Calculated properties

| Crystal | Symmetry | Method | Result | observed |
|---|---|---|---|---|
| intermetallic Li2Mg2HgCd5 | #11 | DFT-r2SCAN | net moment 0.00 μB/atom | - |
| Sc16O21 | P-1 | DFT-r2SCAN | volume 12.0 Å³/atom | - |
| Pb2ScSbO6 | #146 | DFT-r2SCAN | volume 13.4 Å³/atom | - |
| Sc2GeTe | R-3m | phonons alone in r2SCAN, at 300 K | mean free path of electrons at 300 K 25.4 nm | - |
| Cu2ZnSiSe4 | I-4 | DFT-r2SCAN | hole mass in the heaviest direction 0.95 mₑ; holes' distance to the next band at their edge 0.08 eV; electrons' least distance to the next band, among the states near their edge 0.82 eV; holes' least distance to the next band, among the states near their edge 0.01 eV; distance from the electrons' edge to the other spin's 0.00 eV; distance from the holes' edge to the other spin's 0.00 eV | - |
| intermetallic Au2TlBi | #38 | DFT-r2SCAN | density 13.93 g/cm³; cohesive energy 2.83 eV/atom; states at Fermi level 0.389 per eV per atom | - |
| calcium phosphide Ca2P | #166 | r2SCAN+rVV10 | density 1.78 g/cm³; energy above competing phases 136 meV/atom; cohesive energy 3.66 eV/atom; states at Fermi level 0.50 per eV per atom | - |
| intermetallic LiPdCu4 | #51 | DFT-r2SCAN | volume 12.1 Å³/atom | - |
| molybdenum boride Mo2B | #63 | DFT-PBEsol | energy of formation -0.35 eV/atom | Mo2B (I4/mcm): formation enthalpy = -0.369 eV/atom (298 K) |
| Pb(OH)Cl | C2/m | DD-r2SCANH with spin-orbit coupling | theoretical band gap 4.34 eV | - |
| LiRh6SiB3 | #187 | PBEsol with the coupling to phonons | Sommerfeld coefficient γ 23.64 mJ/(mol K²) | - |
| intermetallic Ta2ReRu | #225 | DFT-r2SCAN | volume 15.9 Å³/atom | - |
| thallium gold telluride TlAuTe | #198 | DFT-r2SCAN | net moment 0.00 μB/atom | - |
| intermetallic Pd4Cu3Zn | #229 | DFT-PBEsol | density 10.78 g/cm³; states at Fermi level 0.24 per eV per atom | Pd4Cu3Zn (bortnikovite, tetragonal, P4/mmm): density = 11.16 g/cm³ (calculated from X-ray cell, natural mineral) |
| copper silicide Cu7Si3 | #229 | DFT-r2SCAN | energy of formation 0.14 eV/atom | - |
| chromium sulfide Cr2S3 | #12 | r2SCAN+rVV10 | density-of-states mass of the electrons 2.11 mₑ; electron mass in the lightest direction 0.16 mₑ; electron mass in the heaviest direction 19.46 mₑ; electrons' distance to the next band at their edge 0.73 eV; density-of-states mass of the holes 1.58 mₑ; hole mass in the lightest direction 0.68 mₑ | - |
| CaNiBeN | P4/nmm | DFT-PBE | net moment 0.00 μB/atom | - |
| Sr3SnGeN2 | #11 | DFT-PBEsol | net moment 0.00 μB/atom | - |
| BiPoBr | #164 | r2SCAN+rVV10 | energy of formation -0.48 eV/atom | - |
| scandium boride ScB | #166 | PBEsol with the coupling to phonons | Sommerfeld coefficient γ 3.58 mJ/(mol K²) | - |
| Ra2BiNbO6 | I4/m | DFT-r2SCAN | mean energy of the longitudinal polar phonons 68 meV; electronic permittivity behind the polarons 5.45 | - |
| La2CdO2Se2 | #137 | DFT-r2SCAN | volume 22.3 Å³/atom | - |
| L12 PtCu3 | - | DFT-r2SCAN | density 12.81 g/cm³; energy above competing phases -21 meV/atom; cohesive energy 4.50 eV/atom; states at Fermi level 0.39 per eV per atom | - |
| K2NbSbO6 | #225 | G₀W₀@r2SCAN (with r2SCAN's spin-orbit coupling added) | theoretical least direct gap by G0W0 with spin-orbit coupling 4.53 eV; theoretical excess of the least direct gap over the band gap by G0W0 with spin-orbit coupling 0.05 eV | - |